Compound, Symmetry, Functional, Result
Ni3Sn2Sb, Cmcm, EV93, computed energy band gap 0.00 eV
intermetallic Au5Ag4Zn4, I4/m, PET-OMat-S (machine-learned potential), Hill shear modulus 21.61 GPa; Young's modulus (Voigt–Reuss–Hill average) 60.65 GPa; single-crystal elastic constant C11 123.4 GPa; single-crystal elastic constant C12 96.47 GPa; single-crystal elastic constant C13 94.42 GPa; single-crystal elastic constant C33 122.8 GPa